| Crystal | Case | Method | Remark | Core-level Hf 4f7/2 binding energy (from the vacuum level of the adsorbate-free surface, calibrated to one measured line) [eV] |
|---|---|---|---|---|
| HfO2 (amorphous, 6.7 surface F per nm²) | surface Hf atom (bonded to 3 O, 4 F and H; 2.7 Å below the adsorbate-free surface's top heavy atom) beside intact adsorbed Si2H6, surface coverage 0.84 nm⁻² | HSE06 ΔSCF on r2SCAN+rVV10 geometries | its lab check passed, but had no case like this; one small patch, and a learned potential made the glass; the surface is metastable, as it has a lower form; its calibration, in a metal, may not carry over; less sure for a transition metal in a compound | 22.78 |